DFT results

| Crystal | Theory | Remark | Result |
|---|---|---|---|
| Si(001) with a LaSi overlayer, with Ti segregated at the interface | r2SCAN with HSE06 band edges | this method failed its lab check | electron Schottky barrier 0.25 eV; hole Schottky barrier 0.87 eV |
| Nb2B3(010) (Cmcm)/AlGaN2(010) (Pmc21) [wurtzite (10-10)] stack | r2SCAN+rVV10 with HSE06 band edges | this method failed a lab check: a barrier's change between two metals on one substrate | electron Schottky barrier 1.41 eV; hole Schottky barrier 2.98 eV |
| P63/mmc C(0001) on I-42d CuGaTe2(110) | r2SCAN+rVV10 with HSE06 band edges | this method failed a lab check: a barrier's change between two metals on one substrate | electron Schottky barrier 0.59 eV; hole Schottky barrier 0.60 eV |
| R-3m MoB2(01-12) on I41/amd YVO4(100) | r2SCAN+rVV10 | this method failed a lab check: work of separation | ideal work of separation (W_sep) 1.60 J m⁻² |
| Y2O3(110) (Ia-3) on an AlInAs2(112) (P-4m2) [zincblende (110)] substrate | r2SCAN+rVV10 with HSE06 band edges | - | E_v(film) - E_v(substrate) -2.39 eV; E_c(film) - E_c(substrate) 1.89 eV |
| InAs1−xPx (x = 0.625)/In0.8125Al0.1875As0.75P0.25 heterojunction, coherently strained to (001)-oriented InP | HSE06 + spin-orbit coupling | - | E_c(second layer) - E_c(first layer) 0.077 eV; E_v(first layer) - E_v(second layer) -0.047 eV; calculated band gap of the first layer 0.956 eV; calculated band gap of the second layer 0.986 eV |
| Pm-3m K3OI(110) on R-3m CaCN2(01-12) | r2SCAN+rVV10 with HSE06 band edges | - | E_v(film) - E_v(substrate) 2.72 eV; E_c(film) - E_c(substrate) 0.22 eV |
| Si(111) with a Sn4As3 overlayer | r2SCAN with HSE06 band edges | this method failed its lab check | electron Schottky barrier 0.17 eV; hole Schottky barrier 0.95 eV |